First-principles data

LDA on rescaled PBEsol geometries predicts that the [0001] step on the (10-10) surface of hexagonal Co [P6$_3$/mmc] (not reconstructed, height of one monolayer) (remark: not checked against measurements; not resolved from the numerical error) has an A in the step energy per length β(w) = β$_0$ + A/w² (w = terrace width) of 35 meV Å.